Within DFT-r2SCAN, a dilute Sb solute in TiTaC2 in R-3m is found to have a solution energy of Sb on the C site of 6.58 eV, a solution energy of Sb on the C site at saturation of 6.58 eV and a change in supercell volume on replacing one carbon atom with antimony of 19.6 Å3.